Calculated properties

[PBE+D3] InBAsSb (Pmm2), -1% biaxial strain in the (001) plane: DOS near E_F (about ±0.2 eV) = 0.447 states/eV per atom, average Fermi velocity = 6.465 10⁵ m/s